When SbTe$_4$ (#124) (-1.5% isotropic strain within the (001) plane) is calculated with PET-OMat-S (machine-learned potential), the strain energy per atom is 4.498 meV atom⁻¹ and the ⟨σ$_∥$⟩ (tension positive) is -1.407 GPa.
We ran MACE-MPA-0 (machine-learned potential) on ScCu$_2$InO$_4$ (#12) (-2.25% biaxial strain in (001), no Poisson relaxation) and found that its strain energy per atom is 14.99 meV atom⁻¹ and its ⟨σ$_∥$⟩ (tension positive) is -8.229 GPa.
We ran SevenNet-l3i5 (machine-learned potential) on CsPbCl$_3$ (#160) (+1% biaxial strain in (0001), no Poisson relaxation) and found that its strain energy per atom is 1.039 meV atom⁻¹ and its ⟨σ$_∥$⟩ (tension positive) is 0.428 GPa.
When KNbO3 (Pm-3m) (-1% biaxial strain in the (001) plane) is calculated with PBE, the strain energy per atom is 3.631 meV atom⁻¹ and the ⟨σ$_∥$⟩ (tension positive) is -4.547 GPa.
We ran PBEsol on ordered Rb$_2$K$_{0.5}$Na$_{0.5}$AuO (#123) (-4.5% isotropic strain within the (001) plane) and found that its strain energy per atom is 20.13 meV atom⁻¹ and its ⟨σ$_∥$⟩ (tension positive) is -2.581 GPa.
We ran rev-vdW-DF2 on ordered GeS$_{0.5}$Se$_{0.5}$ (#31) (+1.5% isotropic strain within the (010) plane) and found that its strain energy per atom is 2.584 meV atom⁻¹ and its ⟨σ$_∥$⟩ (tension positive) is 1.310 GPa.
We ran LDA on zinc-blende GaAs (#216) (+1.6% [110] uniaxial strain, lateral dimensions fixed) and found that its strain energy per atom is 2.432 meV atom⁻¹ and its uniaxial tensile stress (negative in compression) is 2.165 GPa.
When a 2D form of BiSBr (in-plane strain: +1.5%, biaxial) is calculated with PBEsol, the strain energy per atom is 2.924 meV atom⁻¹ and the mean normal membrane stress (tension positive) is 0.916 N/m.
We ran PET-OMAD-S (machine-learned potential) on TaRu$_2$Al (#123) (shear strain of +0.75% between the [100] and [001] directions) and found that its strain energy per atom is 0.298 meV atom⁻¹ and its τ is 0.870 GPa.
When Hg$_6$Si$_2$O$_7$ (#12) (-2% isotropic strain within the (010) plane) is calculated with PBEsol (remark: doubtful), the strain energy per atom is 7.318 meV atom⁻¹.
We ran PET-OMAD-S (machine-learned potential) on TiVGa$_5$ (#26) (+1% isotropic strain within the (010) plane) and found that its strain energy per atom is 2.047 meV atom⁻¹ and its ⟨σ$_∥$⟩ (tension positive) is 2.107 GPa.
When Lu$_2$ScAlO$_6$ (#148) (shear strain of +0.75% between the [1$\bar{1}$00] and [0001] directions) is calculated with PET-OMAD-S (machine-learned potential), the strain energy per atom is 0.087 meV atom⁻¹ and the τ is 0.377 GPa.
We ran PET-OMat-S (machine-learned potential) on NiCu4Zn5 (P4/mmm) (-0.8% biaxial strain in the (001) plane) and found that its strain energy per atom is 0.321 meV atom⁻¹ and its ⟨σ$_∥$⟩ (tension positive) is -0.454 GPa.
When SnSi2Ge3 (C222) (+1% biaxial strain in the (001) plane) is calculated with PET-OMat-S (machine-learned potential), the strain energy per atom is 1.522 meV atom⁻¹ and the ⟨σ$_∥$⟩ (tension positive) is 1.018 GPa.
We ran SevenNet-l3i5 (machine-learned potential) on NiAg (#166) (+1% isotropic strain within the (11$\bar{2}$0) plane) and found that its strain energy per atom is 1.829 meV atom⁻¹ and its ⟨σ$_∥$⟩ (tension positive) is 1.979 GPa.
We ran PET-OMAD-S (machine-learned potential) on Sc$_3$RuIr$_2$P$_3$ (#38) (+1% isotropic strain within the (010) plane) and found that its strain energy per atom is 3.050 meV atom⁻¹ and its ⟨σ$_∥$⟩ (tension positive) is 3.268 GPa.
When InGaAl2Se6 (R3) (+1.12% shear strain between [0001] and [1-100]) is calculated with PBEsol, the strain energy per atom is 0.220 meV atom⁻¹ and the τ is 0.284 GPa.
When CdZnS2 (Ima2) (-1.5% biaxial strain in the (100) plane) is calculated with Stillinger-Weber (force field), the strain energy per atom is 4.433 meV atom⁻¹ and the ⟨σ$_∥$⟩ (tension positive) is -2.200 GPa.
We ran PBE on In$_3$Cu$_5$O$_4$ (#5) (+0.75% isotropic strain within the (100) plane) and found that its strain energy per atom is 0.052 meV atom⁻¹ and its ⟨σ$_∥$⟩ (tension positive) is 0.226 GPa.
We ran PBEsol on ordered CsTlBr$_{1.5}$Cl$_{1.5}$ (#42) (-1.6% uniaxial strain parallel to [010]) and found that its strain energy per atom is 1.138 meV atom⁻¹ and its uniaxial tensile stress (negative in compression) is -0.602 GPa.
We ran PBEsol on CdZn$_6$Se$_3$Te$_4$ (#160) (+1% isotropic strain within the (0001) plane) and found that its strain energy per atom is 1.456 meV atom⁻¹ and its ⟨σ$_∥$⟩ (tension positive) is 0.981 GPa.
When ordered Cd$_{0.5}$Hg$_{0.5}$Se (#115) (+1% biaxial strain in (001), no Poisson relaxation) is calculated with PBEsol, the strain energy per atom is 1.630 meV atom⁻¹ and the ⟨σ$_∥$⟩ (tension positive) is 1.032 GPa.
When ordered Mg$_{0.5}$Zn$_{0.5}$O (#156) (+2% isotropic strain within the (0001) plane) is calculated with WC, the strain energy per atom is 3.604 meV atom⁻¹ and the ⟨σ$_∥$⟩ (tension positive) is 1.100 GPa.
We ran PBE on Cs$_3$NbAl$_2$C$_3$ (#189) (shear strain of +2.25% between the [1$\bar{1}$00] and [11$\bar{2}$0] directions) and found that its strain energy per atom is 0.892 meV atom⁻¹ and its τ is 0.627 GPa.
We ran MACE-MPA-0 (machine-learned potential) on Zr2VN3 (C2/m) (+1% biaxial strain in the (001) plane) and found that its strain energy per atom is 3.106 meV atom⁻¹ and its ⟨σ$_∥$⟩ (tension positive) is 4.270 GPa.
When Ti$_4$Co$_7$Ge$_3$Si$_3$ (#160) (-3% biaxial strain in (0001), no Poisson relaxation) is calculated with PBEsol, the strain energy per atom is 37.30 meV atom⁻¹ and the ⟨σ$_∥$⟩ (tension positive) is -17.30 GPa.
We ran PET-MAD-S 1.6 (machine-learned potential) on a 2D form of CaPb$_3$I$_8$ (in-plane strain: +0.75%, biaxial) and found that its strain energy per atom is 0.424 meV atom⁻¹ and its mean normal membrane stress (tension positive) is 0.145 N/m.
When ordered Ga$_{0.75}$Al$_{0.25}$N (#8) (+1.2% uniaxial strain parallel to [001]) is calculated with PBEsol, the strain energy per atom is 1.426 meV atom⁻¹ and the uniaxial tensile stress (negative in compression) is 3.534 GPa.
We ran PBE on BaYbPBr (#160) (-3.6% uniaxial strain parallel to [0001]) (remark: 4f levels left out) and found that its strain energy per atom is 5.018 meV atom⁻¹ and its uniaxial tensile stress (negative in compression) is -1.342 GPa.
We ran LDA on a 2D form of BN (ε = +2.4% along the shortest lattice translation, zero transverse strain) and found that its strain energy per atom is 13.15 meV atom⁻¹ and its uniaxial stress as force per unit width (positive for tension) is 6.798 N/m.
We ran PBE+D4 on In5As4Sb (I-4m2) (+0.75% shear strain between [100] and [001]) and found that its strain energy per atom is 0.146 meV atom⁻¹ and its τ is 0.232 GPa.
When PdAuPb$_4$ (#97) (-1.2% isotropic strain within the (001) plane) is calculated with PBE (remark: doubtful), the strain energy per atom is 1.670 meV atom⁻¹.